First-principles data

loss of one H atom from adsorbed Si$_2$H$_6$ to the Mo(111) surface, leaving SiH$_3$SiH$_2$* and H* | r²SCAN+rVV10//rev-vdW-DF2 (remark: not checked against measurements) | ΔE$_r$ (each adsorbed species calculated separately) -1.79 eV
bare Ru(0001), reaction SiH(NMe2)3 → Si(NMe2)3* + H* (SiH(NMe2)3 = tris(dimethylamino)silane), 1.01 nm² cell | RPBE//r²SCAN+rVV10 (remark: not checked against measurements) | E(adsorbed products) − E(separated reactants) -0.61 eV